TiNiSi4 (R-3m, No. 166), neutral antisite Ti on the Si sublattice (Ti_Si) (7-fold site), 24-atom simulation cell, with respect to the elemental phases | PET-OMAD-S (machine-learned potential) | ΔEf: 1.51 eV